Calculated properties

DFT-PBEsol gives the (1 0 1) facet of Ga₂TiZr₂ (P4/mbm) (9.9-Å-thick slab) a surface energy σ of 2.12 J/m^2.
DFT-PBEsol predicts that the (1 0 0) facet of CoPS (Pca2₁) (8.0-Å-thick slab) has a surface energy σ of 1.49 J/m^2.
DFT-r2SCAN predicts that the (1 1 0) facet of Pt₂Mo (Immm) (13.5-Å-thick slab) has a surface energy σ of 2.08 J/m^2.
DFT-PBEsol gives the (0 0 1) facet of Ti₂Hf₂N₃ (C2/m) (5.1-Å-thick slab) a surface energy σ of 2.32 J/m^2.
DFT-PBEsol predicts that the (0 0 1) facet of CaO₂ (Immm) (13.7-Å-thick slab) has a surface energy σ of 0.75 J/m^2.
DFT-PBEsol gives the (112̄0) facet of CrMoC (P3m1) (4.4-Å-thick slab) a surface energy σ of 3.47 J/m^2.
PET-OMat-S (machine-learned potential) predicts that the (1 1 0) facet of In₂CuPd₃ (P4/mmm) (9.2-Å-thick slab) has a surface energy σ of 0.84 J/m^2.
DFT-PBEsol gives the (1 0 0) facet of Ga₂Pt₇Ba₃ (C2/m) (9.2-Å-thick slab) a surface energy σ of 1.14 J/m^2.
r²SCAN+rVV10 gives the (112̄0) facet of CoAuS₂ (P6₃/mmc) (5.0-Å-thick slab) (remark: doubtful: it includes the strain energy of another functional's geometry) a surface energy σ of 1.13 J/m^2.
r²SCAN+D3(BJ) predicts that the (010) surface of AgCu5 (Amm2) (3.9 Å film) (remark: doubtful: it includes the strain energy of another functional's geometry) has a surface energy σ of 1.95 J/m^2.
EAM (force field) predicts that the (112̄0) facet of Al₂Cu₃Ag (P3m1) (4.1-Å-thick slab) has a surface energy σ of 1.46 J/m^2.
EAM (force field) gives the (0 0 1) facet of AlTi₈ (I4/mmm) (3.9-Å-thick slab) a surface energy σ of 1.35 J/m^2.
SevenNet-0 (machine-learned potential) gives the (1 0 0) facet of Pd₂MgCa₂ (Immm) (10.8-Å-thick slab) a surface energy σ of 0.75 J/m^2.
PET-MAD-S 1.6 (machine-learned potential) gives the (311) surface of fcc Ir (Fm-3m) (13.9 Å film) a surface energy σ of 2.93 J/m^2.
rev-vdW-DF2 gives the (1 0 1) facet of Ru₃TaGe₂ (P4/mmm) (11.4-Å-thick slab) (remark: doubtful: it includes the strain energy of another functional's geometry) a surface energy σ of 1.99 J/m^2.
r²SCAN+SOC predicts that the (101̄0) facet of InAuY (P6̄2m) (6.6-Å-thick slab) (remark: doubtful: it includes the strain energy of another functional's geometry) has a surface energy σ of 1.38 J/m^2.
DFT-PBEsol gives the (0001) facet of Ru₃Cr (P6₃/mmc) (6.3-Å-thick slab) a surface energy σ of 2.86 J/m^2.
DFT-r2SCAN predicts that the (1 0 0) facet of Co₂SrPAs (I4mm) (5.7-Å-thick slab) (remark: doubtful: it includes the strain energy of another functional's geometry) has a surface energy σ of 1.35 J/m^2.
HSEsol predicts that the (1 0 0) facet of Ba₂Si₃O₈ (P2₁/c) (12.4-Å-thick slab) (remark: doubtful: it includes the strain energy of another functional's geometry) has a surface energy σ of 0.66 J/m^2.
DFT-r2SCAN gives the (0 1 0) facet of ZnCdSeTe (Cc) (12.9-Å-thick slab) a surface energy σ of 0.33 J/m^2.
DFT-HSE06 gives the (100) surface of AgIn5Sb (I4mm) (8.2 Å film) (remark: doubtful: it includes the strain energy of another functional's geometry) a surface energy σ of 0.37 J/m^2.
DFT-PBEsol gives the (100) surface of Cd4HgS4Se (Imm2) (8.3 Å film) a surface energy σ of 0.37 J/m^2.
optB88-vdW predicts that the (010) surface of La3PtCu (C2/m) (8.1 Å film) (remark: doubtful: it includes the strain energy of another functional's geometry) has a surface energy σ of 1.09 J/m^2.
HISS+SOC predicts that the (1 0 0) facet of MoHfGe (Pnma) (10.4-Å-thick slab) (remark: doubtful: it includes the strain energy of another functional's geometry) has a surface energy σ of 3.12 J/m^2.
PET-OMat-S (machine-learned potential) gives the (1 0 0) facet of Sn₄FeMn (I422) (9.7-Å-thick slab) a surface energy σ of 0.87 J/m^2.
DFT-PBEsol gives the (100) surface of Pd4Au5 (I4/mmm) (17.0 Å film) a surface energy σ of 1.73 J/m^2.
vdW-DF2 predicts that the (1 0 0) facet of HgMgS₂ (Pna2₁) (3.5-Å-thick slab) (remark: doubtful: it includes the strain energy of another functional's geometry) has a surface energy σ of 0.41 J/m^2.
DFT (LDA) gives the (0 0 1) facet of CdTl₂GeSe₄ (I4̄2m) (16.7-Å-thick slab) (remark: doubtful: it includes the strain energy of another functional's geometry) a surface energy σ of 0.84 J/m^2.
r²SCAN+SOC gives the (1 0 1) facet of WNb₄Ge₃ (I4/mcm) (11.4-Å-thick slab) (remark: doubtful: it includes the strain energy of another functional's geometry) a surface energy σ of 1.98 J/m^2.
SevenNet-l3i5 (machine-learned potential) predicts that the (1 1 0) facet of Al₄AgNi₃ (P4/mmm) (8.1-Å-thick slab) has a surface energy σ of 1.35 J/m^2.
PET-OMat-S (machine-learned potential) gives the (010) surface of Hf4Zr2CN5 (C2/m) (9.6 Å film) a surface energy σ of 2.31 J/m^2.
DFT-PBEsol predicts that the (1 0 0) facet of Ag₂Zr (I4/mmm) (3.5-Å-thick slab) has a surface energy σ of 1.75 J/m^2.